Simulation summary

DFT (r2SCAN) gives LaNbPO (space group P4/nmm, no. 129) a density of states within about 0.2 eV of the Fermi energy of 0.446 states/eV per atom. HISS predicts that the (010) surface of TiV2C2 (space group Immm) (4.0 Å film) has a density of states within about 0.2 eV of the Fermi energy of 0.280 states/eV per atom.